DFT results

compound; system; theory; remark; result
amorphous ternary oxide containing gallium and zinc in a mole ratio of 2 to 1; O atom (bonded to 1 Ga and 2 Zn at 1.82 to 2.03 Å), non-defective cell, melt-quench realization 6; LAK on r²SCAN geometries; "such values missed their lab check; a learned potential made the glass"; ¹⁷O quadrupolar coupling constant C_Q 4.94 MHz
amorphous mixed oxide of indium, gallium and zinc in the atomic proportions 3:2:1; O atom (bonded to 1 In, 2 Ga and 1 Zn at 1.85 to 2.15 Å), non-defective cell, melt-quench realization 4; r²SCAN with semicore states; "such values missed their lab check; a learned potential made the glass"; ¹⁷O quadrupolar coupling constant C_Q -3.16 MHz
amorphous In-Zn oxide (In:Zn = 1:5); "O atom (bonded to 3 In and 1 Zn; 3.87 Å from the defect) at an O vacancy holding two H (charge +2; as one H on metal and a hydroxyl; the missing O was bonded to 2 In and 2 Zn; nearest metals Zn at 1.9 Å, Zn at 1.9 Å, In at 2.6 Å, In at 2.9 Å and Zn at 3.3 Å)"; r²SCAN; "such values missed their lab check; a learned potential made the glass"; "¹⁷O quadrupolar coupling constant C_Q -2.50 MHz; EFG asymmetry parameter η 0.30"
amorphous In-Ga oxide (In:Ga = 1:5); "O atom (of a hydroxyl; neighbours Ga at 1.89 Å (which has 4 O), Ga at 2.03 Å (6 O); H at 0.974 Å; 0.97 Å from the defect) at interstitial H (charge +1; as a hydroxyl; nearest metals Ga at 2.3 Å, Ga at 2.5 Å, Ga at 2.5 Å, Ga at 2.7 Å and Ga at 3.2 Å)"; r²SCAN; "such values missed their lab check; a learned potential made the glass; the sign means little, as η is near 1"; "¹⁷O quadrupolar coupling constant C_Q 6.96 MHz; EFG asymmetry parameter η 0.81"
amorphous ternary oxide containing indium and gallium in a mole ratio of 1 to 2; "O atom (neighbours Ga at 1.88 Å (which has 3 O), Ga at 1.88 Å (4 O), Ga at 1.92 Å (4 O); 2.52 Å from the defect) at an O vacancy holding one H (charge -1; as H on metal; the missing O was bonded to 3 Ga; nearest metals Ga at 1.6 Å, Ga at 2.1 Å, Ga at 2.9 Å, In at 3.1 Å and In at 3.4 Å)"; HSE06 on r²SCAN geometries; "such values missed their lab check; a learned potential made the glass; metals trap two of the electrons, and in HSE06 such forms are almost never as stable as charge +1; includes a lasting rearrangement of the glass"; "¹⁷O quadrupolar coupling constant C_Q 6.01 MHz; EFG asymmetry parameter η 0.11"
amorphous ternary oxide containing indium and zinc in a mole ratio of 5 to 1; "O atom (bonded to 4 In; 2.76 Å from the defect) at interstitial H (charge -1; as H on metal; nearest metals Zn at 1.7 Å, In at 1.9 Å, In at 2.3 Å, In at 3.1 Å and In at 3.4 Å)"; HSE06 on r²SCAN geometries; "such values missed their lab check; a learned potential made the glass; usually not the lowest form at this charge"; ¹⁷O quadrupolar coupling constant C_Q -1.17 MHz
amorphous mixed oxide of indium, gallium and zinc in the atomic proportions 1:1:4; "O atom (bonded to 1 In, 1 Ga and 1 Zn; 3.05 Å from the defect) at interstitial H (charge -1; as H on metal; nearest metals In at 1.8 Å, In at 2.1 Å, Zn at 2.2 Å, Zn at 2.4 Å and Zn at 3.2 Å)"; HSE06 on r²SCAN geometries; "such values missed their lab check; a learned potential made the glass; usually not the lowest form at this charge"; ¹⁷O quadrupolar coupling constant C_Q 5.30 MHz
amorphous ternary oxide containing gallium and zinc in a mole ratio of 5 to 1; "O atom (bonded to 3 Ga; 3.23 Å from the defect) at interstitial H (charge -1; as H on metal; nearest metals Ga at 1.7 Å, Ga at 1.8 Å, Ga at 2.8 Å, Ga at 3.0 Å and Ga at 3.6 Å)"; HSE06 on r²SCAN geometries; "such values missed their lab check; a learned potential made the glass; usually not the lowest form at this charge; includes a lasting rearrangement of the glass"; ¹⁷O quadrupolar coupling constant C_Q 5.06 MHz
amorphous mixed oxide of indium, gallium and zinc in the atomic proportions 3:1:1; "O atom (bonded to 4 In; 3.23 Å from the defect) at an O vacancy with one H 2.9 Å away (charge -1; as H on metal; the missing O was bonded to 2 In, 1 Ga and 1 Zn; the metals nearest to the vacant site are Ga at 1.4 Å, In at 2.0 Å, In at 2.2 Å, Zn at 2.4 Å and Ga at 3.2 Å)"; LAK on r²SCAN geometries; "such values missed their lab check; a learned potential made the glass; the structure isn't a minimum in HSE06; it may ionize in a larger cell; metals trap two of the electrons, and in HSE06 such forms are almost never as stable as charge +1"; ¹⁷O quadrupolar coupling constant C_Q -2.31 MHz
amorphous mixed oxide of indium, gallium and zinc in the atomic proportions 1:4:1; "O atom (bonded to 2 In and 1 Ga; 3.67 Å from the defect) at interstitial H (charge +1; as a hydroxyl; nearest metals Zn at 2.4 Å, In at 2.7 Å, In at 2.8 Å, Zn at 2.9 Å and Ga at 3.2 Å)"; HSE06 on r²SCAN geometries; "such values missed their lab check; a learned potential made the glass"; ¹⁷O quadrupolar coupling constant C_Q 3.58 MHz
amorphous In-Ga-Zn oxide (In:Ga:Zn = 3:1:2); "O atom (bonded to 3 In; 2.47 Å from the defect) at an O vacancy (charge 0; the missing O was bonded to 3 In and 1 Ga; nearest metals In at 1.5 Å, Ga at 1.8 Å, In at 2.3 Å, In at 2.4 Å and Zn at 3.0 Å)"; LAK on r²SCAN geometries; "such values missed their lab check; a learned potential made the glass; it may ionize in a larger cell"; ¹⁷O quadrupolar coupling constant C_Q 3.66 MHz
amorphous ternary oxide containing indium and gallium in a mole ratio of 2 to 1; "O atom (bonded to 3 In; 2.97 Å from the defect) at an O vacancy holding one H (charge +1; as H on metal; the missing O was bonded to 2 In and 1 Ga; nearest metals Ga at 2.0 Å, In at 2.1 Å, In at 2.2 Å, In at 3.4 Å and In at 3.6 Å)"; HSE06 on r²SCAN geometries; "such values missed their lab check; a learned potential made the glass; includes a lasting rearrangement of the glass"; ¹⁷O quadrupolar coupling constant C_Q 6.31 MHz
amorphous In-Ga-Zn oxide (In:Ga:Zn = 2:3:1); "O atom (bonded to 2 In, 1 Ga and 1 Zn; 3.89 Å from the defect) at interstitial H (charge -1; as H on metal; nearest metals In at 1.9 Å, In at 2.0 Å, Ga at 3.0 Å, Ga at 3.2 Å and In at 3.4 Å)"; LAK on r²SCAN geometries; "such values missed their lab check; a learned potential made the glass; the structure isn't a minimum in HSE06; usually not the lowest form at this charge; the sign means little, as η is near 1"; ¹⁷O quadrupolar coupling constant C_Q -1.42 MHz
amorphous ternary oxide containing indium and gallium in a mole ratio of 1 to 1; "O atom (bonded to 1 In and 2 Ga; 3.63 Å from the defect) at interstitial H (charge -1; as H on metal; nearest metals Ga at 1.5 Å, Ga at 1.7 Å, Ga at 2.9 Å, In at 3.0 Å and In at 3.3 Å)"; LAK on r²SCAN geometries; "such values missed their lab check; a learned potential made the glass; usually not the lowest form at this charge"; ¹⁷O quadrupolar coupling constant C_Q 3.97 MHz
amorphous mixed oxide of indium, gallium and zinc in the atomic proportions 5:1:3; "O atom (bonded to 3 In and 1 Zn; 2.75 Å from the defect) (the lower in coupling of 2 such) at an O vacancy with one H 2.5 Å away (charge -1; as H on metal; the missing O was bonded to 2 In, 1 Ga and 1 Zn; the metals nearest to the vacant site are In at 1.8 Å, In at 1.9 Å, In at 2.7 Å, In at 3.3 Å and Ga at 3.6 Å)"; r²SCAN; "such values missed their lab check; a learned potential made the glass; it may ionize in a larger cell; metals trap two of the electrons, and in HSE06 such forms are almost never as stable as charge +1"; "¹⁷O quadrupolar coupling constant C_Q 0.67 MHz; EFG asymmetry parameter η 0.83"
amorphous ternary oxide containing indium and zinc in a mole ratio of 1 to 2; "O atom (bonded to 2 In and 2 Zn; to 2 In and 3 Zn without the defect; 3.14 Å from the defect) at an O vacancy (charge 0; the missing O was bonded to 2 In and 2 Zn; nearest metals Zn at 2.1 Å, Zn at 2.2 Å, In at 2.3 Å, In at 2.6 Å and Zn at 3.3 Å)"; r²SCAN; "such values missed their lab check; a learned potential made the glass; the sign means little, as η is near 1"; "¹⁷O quadrupolar coupling constant C_Q -2.87 MHz; EFG asymmetry parameter η 0.96"
amorphous ternary oxide containing gallium and zinc in a mole ratio of 1 to 2; "O atom (bonded to 2 Ga and 2 Zn; 3.86 Å from the defect) at interstitial H (charge +1; as a hydroxyl; nearest metals Zn at 2.5 Å, Ga at 2.5 Å, Zn at 2.6 Å, Zn at 2.9 Å and Zn at 3.1 Å)"; r²SCAN; "such values missed their lab check; a learned potential made the glass"; "¹⁷O quadrupolar coupling constant C_Q -3.31 MHz; EFG asymmetry parameter η 0.75"
amorphous mixed oxide of indium, gallium and zinc in the atomic proportions 2:1:3; "O atom (bonded to 3 In and 1 Zn; 3.80 Å from the defect) at an O vacancy (charge 0; the missing O was bonded to 2 In and 2 Zn; nearest metals In at 1.6 Å, Zn at 1.8 Å, In at 2.3 Å, Zn at 2.5 Å and Zn at 3.4 Å)"; r²SCAN; "such values missed their lab check; a learned potential made the glass"; "¹⁷O quadrupolar coupling constant C_Q 2.21 MHz; EFG asymmetry parameter η 0.30"
amorphous mixed oxide of indium, gallium and zinc in the atomic proportions 1:1:2; "O atom (bonded to 2 In and 2 Zn; to 1 In and 3 Zn without the defect; 3.24 Å from the defect) at an O vacancy with one H 3.7 Å away (charge -1; as H on metal; the missing O was bonded to 2 Ga and 1 Zn; the metals nearest to the vacant site are Zn at 1.4 Å, In at 1.9 Å, Zn at 2.3 Å, Ga at 3.0 Å and Zn at 3.3 Å)"; HSE06 on r²SCAN geometries; "such values missed their lab check; a learned potential made the glass; metals trap two of the electrons, and in HSE06 such forms are almost never as stable as charge +1"; ¹⁷O quadrupolar coupling constant C_Q 4.35 MHz
amorphous InGaZnO4 (cooled at 270 K/ps); "O atom (bonded to 3 In and 1 Zn; 3.23 Å from the defect) at an O vacancy with one H 2.3 Å away (charge -1; as H on metal; the missing O was bonded to 2 In and 2 Zn; the metals nearest to the vacant site are Zn at 1.6 Å, In at 1.8 Å, Zn at 1.9 Å, In at 2.3 Å and Ga at 3.4 Å)"; LAK on r²SCAN geometries; "such values missed their lab check; a learned potential made the glass; it may ionize in a larger cell; metals trap two of the electrons, and in HSE06 such forms are almost never as stable as charge +1"; ¹⁷O quadrupolar coupling constant C_Q -1.88 MHz
amorphous Ga-Zn oxide (Ga:Zn = 1:5); "O atom (bonded to 1 Ga and 2 Zn; 2.61 Å from the defect) at an O vacancy holding one H (charge -1; as H on metal; the missing O was bonded to 1 Ga and 3 Zn; nearest metals Ga at 1.7 Å, Zn at 1.8 Å, Zn at 2.3 Å, Zn at 2.6 Å and Zn at 3.1 Å)"; HSE06 on r²SCAN geometries; "such values missed their lab check; a learned potential made the glass; it may ionize in a larger cell; metals trap two of the electrons, and in HSE06 such forms are almost never as stable as charge +1; the sign means little, as η is near 1"; ¹⁷O quadrupolar coupling constant C_Q 4.77 MHz
amorphous ternary oxide containing indium and zinc in a mole ratio of 1 to 3; "O atom (bonded to 4 Zn; 3.68 Å from the defect) at interstitial H (charge -1; as a hydroxyl; nearest metals Zn at 2.4 Å, Zn at 2.9 Å, In at 2.9 Å, Zn at 2.9 Å and In at 3.0 Å)"; r²SCAN; "such values missed their lab check; a learned potential made the glass; it may ionize in a larger cell; metals trap two of the electrons, and in HSE06 such forms are almost never as stable as charge +1; includes a lasting rearrangement of the glass"; "¹⁷O quadrupolar coupling constant C_Q 2.69 MHz; EFG asymmetry parameter η 0.68"
Ga2O3 in the amorphous phase; "O atom (bonded to 3 Ga; 2.71 Å from the defect) at an O vacancy holding one H (charge +1; as H on metal; the missing O was bonded to 3 Ga; nearest metals Ga at 1.9 Å, Ga at 2.1 Å, Ga at 2.1 Å, Ga at 3.0 Å and Ga at 3.2 Å)"; LAK on r²SCAN geometries; "such values missed their lab check; a learned potential made the glass"; ¹⁷O quadrupolar coupling constant C_Q 5.95 MHz
amorphous mixed oxide of indium, gallium and zinc in the atomic proportions 1:3:6; "O atom (bonded to 1 Ga and 3 Zn; 3.42 Å from the defect) at an O vacancy (charge +2; the missing O was bonded to 1 Ga and 2 Zn; nearest metals Zn at 2.3 Å, Zn at 2.4 Å, Ga at 2.5 Å, Zn at 2.9 Å and Ga at 3.0 Å)"; HSE06 on r²SCAN geometries; "such values missed their lab check; a learned potential made the glass; the sign means little, as η is near 1"; ¹⁷O quadrupolar coupling constant C_Q -3.07 MHz